Computed values

When Re3N (space group P-6m2) is calculated with PBE+SOC, the density of states within about 0.2 eV of the Fermi level is 0.454 states/eV per atom and the mean Fermi velocity is 5.684 10⁵ m/s. In the lab, Fe0.6Ni0.4 (alloy, Fm-3m) shows an ordered moment of 2.44 μB (polycrystal, for Fe, 298 K, disordered, neutron scattering). We ran DFT-PBE on Fe3Ni2 (space group C2/m) and found that its density of states within about 0.2 eV of the Fermi level is 1.045 states/eV per atom, its spin polarisation near the Fermi level is -61.47 % and its largest spin moment on one atom is 2.627 μB.